First-principles data

- PtCoNiCuRu₄ (I4mm): r2SCAN meta-GGA density of states within about 0.4 eV of the Fermi level 1.094 states/eV per atom, spin polarisation near the Fermi level 10.04 %, largest spin moment on one atom 1.900 μB
- PbMn₂Cl₆ (P-31m), (11-20) face, 9.7 Å film: r2SCAN meta-GGA net magnetic moment 1.11 μB per atom